Simulation summary

Formula, Space group, Theory, Remark, Mixing energy relative to Pb2ZrTiO6 and Sn2ZrTiO6 in the P4mm structure [meV atom⁻¹]
SnPbZrTiO6, "Pmm2, no. 25", LDA+U, doubtful: the cell and its end members may not have kept one structure, 0.824